DFT (PBEsol) predicts that zinc blende Al0.67Sc0.33N doped with 2.08% Gd on the cation sites (stress-free, Al31Sc16GdN48 SQS supercell, one configuration) (remark: not checked against measurements) has a ΔE relative to wurtzite of 107.8 meV per formula unit.
r²SCAN on r²SCAN+rVV10 geometries gives a freestanding (100)-oriented film of rocksalt AlN (Fm-3m, 12 cation layers thick) (before adsorption) (remark: not checked against measurements) an E_surf (mean of both faces) of 1.54 J/m2, a ΔE vs. bulk WZ (P63mc) of 460.9 meV per cation, an energy of the crystal that it was cut from relative to the bulk wurtzite (P63mc) phase of 331.0 meV per cation and a magnitude of the vacuum-level offset between the two faces of 0.00 eV.
HSE06 on r²SCAN geometries predicts that an O atom (bonded to 1 In, 1 Ga and 2 Zn; 2.84 Å from the defect) at an O vacancy (charge 0; the missing O was bonded to 3 In and 1 Ga; nearest metals In at 2.2 Å, Ga at 2.2 Å, In at 2.4 Å, In at 2.8 Å and In at 3.0 Å) in amorphous InGaZnO4 of low density (5.53 g/cm³) (remark: such values missed their lab check; a learned potential made the glass) has a ¹⁷O NMR quadrupolar coupling parameter C_Q of 2.51 MHz.
hybrid DFT (HSE06) predicts that an Ir_Ga center in wurtzite GaN (space group P63mc) (total spin moment of 2 μB in the 0 charge state and 3 μB in the -1 charge state) has a mass-weighted lattice relaxation ΔQ between the 0 and -1 charge states of 2.50 amu^½ Å and a largest atomic displacement between the 0 and -1 charge states of 0.23 Å.
r²SCAN on r²SCAN+rVV10 geometries gives the adsorbed product of the step O-H* + SiMe3(NMe2) → O-SiMe3* + HNMe2 on amorphous Al2O3 with 7.2 OH groups/nm² (surface coverage 0.90 nm⁻²) (remark: one small patch, and a learned potential made the glass; the surface is metastable, as it has a lower form; the product may have lower forms) a ΔE_vac relative to the adsorbate-free surface of 0.04 eV.
harmonic transition-state theory on RPBE//rev-vdW-DF2 gives the decomposition of surface-bound MoOCl4 to surface-bound MoOCl3 and Cl on Mo(110) with 14.3 coadsorbed Zn atoms per nm² (surface cell area 1.12 nm²) (remark: DFT didn't follow the whole path; may be too fast, as any rise to the separated fragments isn't counted) a log10 k_fwd (s⁻¹) at 200 °C of 7.2, a log10 k_fwd (s⁻¹) at 300 °C of 8.2, a log10 k_fwd (s⁻¹) at 400 °C of 8.8 and a log10 of the reactive sticking probability at 300 °C of -0.7.
DFT (r2SCAN) predicts that an In atom (bonded to 5 O and 1 H; to 5 O without the defect; 2.02 Å from the defect) at interstitial H (charge -1; as H on metal; nearest metals Ga at 1.8 Å, In at 2.0 Å, In at 2.7 Å, In at 3.0 Å and Ga at 3.0 Å) in In-Ga-Zn oxide (amorphous, 2:2:1 metal atomic ratio) (remark: not checked against measurements; a learned potential made the glass; usually not the lowest form at this charge; without the cell's charged background, about 0.2 eV higher per unit of positive charge; with the core hole its sign may differ) has an In 1s binding energy shift without final-state effects, relative to the In average in the defect-free film of 0.03 eV and a defect-induced initial-state shift in the In 1s binding energy of the same atom of -0.19 eV.
PBEsol on HSE06 geometries gives Si on C's site next to interstitial H in 4H-SiC (space group P63mc) (4H polytype, charge 0, spin 1/2, on the hexagonal site of C, about Cs symmetry) (remark: this charge is never the stable one) a spin population summed over all C atoms of 0.25 electrons, a spin population summed over all H atoms of 0.23 electrons and a spin population summed over all Si atoms of 0.52 electrons.
harmonic transition-state theory on optB88-vdW//rev-vdW-DF2 gives TaI2* → TaI* + I* on the Si-terminated TaSi2(10-12) surface (remark: the same calculation in rev-vdW-DF2 missed its lab check on barriers; the surface itself rearranges) a log10 k_fwd (s⁻¹) at 200 °C of 10.3, a log10 k_fwd (s⁻¹) at 300 °C of 10.8, a log10 k_fwd (s⁻¹) at 400 °C of 11.0 and a log10 of the reverse reaction rate per site in s⁻¹ at unit coverages and 300 °C of 9.8.
r²SCAN on r²SCAN+rVV10 geometries predicts that a C atom (bonded to H, N and C; one of 2 alike) of intact adsorbed pyridine on fluorine-terminated (101) surface of α-cristobalite SiO2 with 4.9 F atoms/nm² (surface coverage 0.61 nm⁻²) has an initial-state Bader charge of C (no core hole) of 0.43 e, a Bader charge of C with the core hole (hole charge included) of -0.70 e and a screening electrons gained by the adsorbate with the core hole (Bader count, which overstates charge transfer) of 0.09.
hybrid DFT (HSE06) gives Hf on Y's site in cubic Y2O3 (space group Ia-3) (in its lowest form at each charge) (remark: not checked against measurements) a relaxation volume in charge state 0 of -4.9 Å3.
r²SCAN+rVV10 predicts that the reaction Si-H + HF → Si-F + H2 of one molecule with one Si-H bond in Si46N32C26H28 model of a-SiCN:H at 21 at% H (minimum over the sampled bonds of this type) (remark: this method missed its lab check on reaction energies; the glass is a bond-switching model; this glass's gap and easiest reactions may be those of defects) has a net reaction energy (zero at infinitely separated molecule and glass, byproduct evolved as free gas, exothermic negative) of -1.64 eV.
TASK gives an O vacancy near the interface of SiO2 on Si3N4 (4.1 Å into the amorphous SiO2 from interface 2, at a site bonded to 2 Si) (remark: one site in one model; includes a wider rearrangement of the stack; not converged with the cell's size; the same calculation in HSE06 missed its lab check) an Et − Ev (-1/-2), a-Si3N4 of 1.35 eV.
HSE06 on r²SCAN+rVV10 geometries predicts that a free-standing (010) film of 6 cation layers cut from monoclinic (P21/c) ZrO2 (with 2 HCl taken up on each face per 27 Å² cell) (remark: not checked against measurements) has an E_surf (mean of both faces, relative to the crystal and free HCl at 0 K) of -0.06 J/m2, an E_rel w.r.t. monoclinic P21/c bulk and HCl(g) at 0 K of -17.3 meV per cation and a binding energy per adsorbed HCl relative to the pristine film (negative for favorable binding) of -1.136 eV.
HISS gives a Ni_Hf center in monoclinic HfO2 (total spin moment of 1 μB in the +1 charge state and 2 μB in the 0 charge state) (remark: the same atoms are lower as another defect; the spin is unsure; the host also self-traps holes; such values missed their lab check) a vertical optical ionization energy, hole to the valence band, initial charge state +1 of 2.12 eV.
PBEsol+SOC + Boltzmann transport gives 0.25 ML Ir/fcc Ir(100) with random lattice-site occupation (arithmetic mean, n = 2 samples, simulation cell 118 Å² in area) (remark: the same calculation in r2SCAN missed its lab check) a diffuse scattering fraction 1 - p (0 for specular scattering) of 0.729 and a resistivity increase due to surface scattering times film thickness, per surface, for thick films of 5.60 μΩ cm nm.
HSE06 (relaxed in HSE06) predicts that F at an interstitial site in amorphous Ga-Zn oxide (Ga:Zn = 2:1 at. ratio) (fluoride site in the -1 state, F–cation distances 1.92 Å (Ga) and 2.10 Å (Zn), EF at the CB edge, ref. ½F2) (remark: a learned potential made the glass; not checked against measurements; one site in one model) has a defect formation energy, q = -1 of -3.67 eV.
RPBE//r²SCAN+rVV10 predicts that the reaction RuCp2 → Ru(C5H5)* + C5H5* (dissociative adsorption) on bare Al(111) surface (1.10 nm² surface cell) (remark: not checked against measurements) has a ΔE_ads before reaction (negative if bound) of 0.16 eV, an overall reaction energy, from the separated reactants to the product of 0.04 eV and a reaction energy relative to the separated reactants, product at the best site found of -0.21 eV.
detailed balance with unit sticking on RPBE//rev-vdW-DF2 gives SiH2F2 adsorbed on Ni-terminated δ-Ni2Si(100) (axes b < a < c) (remark: the same calculation in rev-vdW-DF2 missed its lab check on binding energies) a log10(k_des/s⁻¹) at 200 °C of 4.8, a log10(k_des/s⁻¹) at 300 °C of 6.8 and a log10(k_des/s⁻¹) at 400 °C of 8.2.
r²SCAN with semicore states predicts that an In atom (bonded to 4 O at 2.02 to 2.09 Å) in amorphous In-Ga oxide (In:Ga = 1:1) (defect-free, quenched sample 1) (remark: such values missed their lab check, which had only other elements; a learned potential made the glass) has a C_Q (e²qQ/h) of ¹¹⁵In of 278 MHz.
hybrid DFT (HSE06) gives a vacancy of Ga in zinc-blende GaP (space group F-43m) (charge 0, spin 3/2, about Td symmetry, nucleus: Ga with 4 P at 2.36 Å, 7.16 Å from the atom with the most spin, mean of 4 alike) (remark: the isotropic part lacks core polarization) a ⁶⁹Ga A-tensor eigenvalue of least magnitude of -0.71 MHz, a ⁶⁹Ga principal hyperfine coupling constant (second largest in magnitude) of -0.76 MHz and a ⁶⁹Ga principal hyperfine coupling constant (largest in magnitude) of -0.76 MHz.
transition-state theory on HSE06-D3(BJ)//r²SCAN+rVV10 gives the etch step (*Si)SiCl3 → *SiCl + SiCl2(g) (SiCl2 leaving; once the site has reacted with 2 HCl) on Cl-terminated Si(111) with one Cl per top-layer Si atom (1.15 nm² surface cell) (remark: r2SCAN+rVV10 missed its lab check on barriers; includes the strain of a crowded layer) a lg(k/s⁻¹) for passage over the barrier at 25 °C of 6.1, a lg(k/s⁻¹) for passage over the barrier at 250 °C of 9.3 and a lg(k/s⁻¹) for passage over the barrier at 600 °C of 11.0.
r²SCAN+rVV10 predicts that Si0.5Ge0.5(100)-(2×1), with one H on each dimer atom (1.23 nm² surface cell) (remark: one random arrangement of the alloy) has an E_HOMO of the slab's top half (vs. vacuum level) of -5.04 eV and a lowest unoccupied state in the upper half of the slab, referenced to the vacuum level of -3.58 eV.
B3LYP-D4/C-PCM gives the fifth transition state in the aqueous cleavage of the Si-O bond of Si(OH)F2-OSiH3 (a cluster model of SiO2) by two HF (3 further explicit waters, etchant at 1 mol/L, its parts already together, associative path; at this point: H transfer) a distance between the central Si and the leaving O of 1.816 Å and a magnitude of the imaginary frequency ν‡ of 506 cm^-1.
transition-state theory on rev-vdW-DF2//r²SCAN+rVV10 predicts that the reaction [C5H4N]* + HfCp2Me2 → Me* + [C5H4N]Hf(C5H5)2Me* (HfCp2Me2 = bis(cyclopentadienyl)dimethylhafnium) at a full inhibitor layer of pyridine (bound by pyridine → C5H4N* + ½ H2; 4.7 per nm²), less one molecule per cell, on bare W(110) surface (A = 1.48 nm², P = 10 Pa) (remark: not checked against measurements; from a constrained structure, not a true saddle; the product can fall back, so it assumes a further step that takes 1 s; with estimated vibrations) has a lg(r_net / s⁻¹) per site, competing pathways excluded, T = 150 °C of -14.7, a lg(r_net / s⁻¹) per site, competing pathways excluded, T = 250 °C of -14.4 and a lg(r_net / s⁻¹) per site, competing pathways excluded, T = 350 °C of -14.7.
r²SCAN + transition-state theory with a kT/h prefactor predicts that an O vacancy near the interface of amorphous Al2O3 on amorphous InGaZnO4 (1.4 Å into the amorphous Al2O3 from interface 2, total charge +2, reaction: H in the O vacancy + H on a nearby anion → the vacancy + H2) (remark: one path at one site in one model; the end differs between HSE06 and r2SCAN; not checked against measurements) has a log10 kr (s⁻¹, ZPE-corrected, T = 125 °C) of 1.9 and a log10 kr (s⁻¹, ZPE-corrected, T = 400 °C) of 6.7.
rev-vdW-DF2 gives O adatom on Ru(0001) precovered with 5.9 I atoms per nm² (surface cell area 1.02 nm²) a d_min(O–Ru), adsorbate O to surface Ru of 1.95 Å.
LAK on r²SCAN geometries gives an O atom (bonded to 3 Ga; 3.35 Å from the defect) at interstitial H (charge +1; as a hydroxyl; nearest metals Ga at 2.3 Å, Ga at 2.4 Å, Ga at 2.5 Å, Ga at 2.7 Å and Ga at 3.1 Å) in amorphous Ga2O3 (remark: such values missed their lab check; a learned potential made the glass) a ¹⁷O NMR quadrupolar coupling parameter C_Q of 5.20 MHz.
HISS predicts that V_O in a-In-Ga-Zn-O (In:Ga:Zn = 4:1:1) (N = 174 atoms, sample 6, EF − E_CBM = 0, with respect to ½O2) (remark: a learned potential made the glass; not checked against measurements) has a formation energy at the most stable site in charge state +2 of 2.52 eV and a formation energy at the most stable site in charge state 0 of 2.49 eV.
r²SCAN ΔSCF on r²SCAN+rVV10 geometries predicts that a surface Ru atom (bonded to 6 Al and 4 Ru, and to N of the adsorbate; 0.2 Å above the adsorbate-free surface's top heavy atom; one of 2 alike) beside intact adsorbed Zr(NMe2)4 on bare RuAl(110) (coverage 1.00 per nm²) (remark: its lab check passed, but had no case like this) has a Ru 3d5/2 relative binding energy (substrate line set to zero) of 0.33 eV, an initial-state term of ΔEB(Ru 3d5/2) relative to the substrate line of 0.39 eV and a final-state relaxation term in BE(Ru 3d5/2) − BE(substrate Ru 3d5/2) of -0.06 eV.
DFT (r2SCAN) predicts that antipolar Pbca-ZrO2 with 12.5% of the host cations replaced by dysprosium and 3.12% of the oxygen sites left vacant to compensate (stress-free, Zr28Dy4O62 SQS supercell, one configuration) (remark: not checked against measurements; a more distorted form of the stress-free polar phase is lower) has an energy difference from the polar Pca2_1 phase, E − E(Pca2_1) of -14.1 meV per formula unit.
HSE06 on r²SCAN geometries gives an H atom (neighbours In at 1.87 Å (which has 5 O), In at 2.08 Å (5 O), In at 2.36 Å (5 O); nearest O at 2.61 and 2.65 Å) at an O vacancy holding two H (charge 0; as two H on metals; the missing O was bonded to 3 In; nearest metals In at 2.0 Å, In at 2.4 Å, In at 2.5 Å, In at 2.6 Å and In at 3.1 Å) in In-Ga-Zn oxide (amorphous, 5:1:6 metal atomic ratio) (remark: such values missed their lab check, which had only other elements; a learned potential made the glass; includes a lasting rearrangement of the glass) a ²H quadrupole coupling constant C_Q of 0.055 MHz and a quadrupolar asymmetry of 0.34.